First-principles data

Ti6VO12 (P1) by HSE06 hybrid DFT → net magnetic moment 0.0 μB/atom
LaMoN3 (Pna2_1) by r2SCANh → net magnetic moment 0.0 μB/atom
Al2HfN3 (P6_3mc) by r2SCAN meta-GGA → net magnetic moment 0.0 μB/atom
YAu2InSe5 (P2_1/m) by r2SCAN+rVV10 → net magnetic moment 0.0 μB/atom
WMn3 (Cmcm) by r2SCAN meta-GGA → net magnetic moment 0.4 μB/atom
Mn4RuOsZn2C (Pmmm) by r2SCAN meta-GGA → net magnetic moment 1.5 μB/atom
Rb3Ag4F12 (Im-3m) by r2SCAN meta-GGA → net magnetic moment 0.0 μB/atom
CdOI2 (P3) by r2SCAN+rVV10 → net magnetic moment 0.0 μB/atom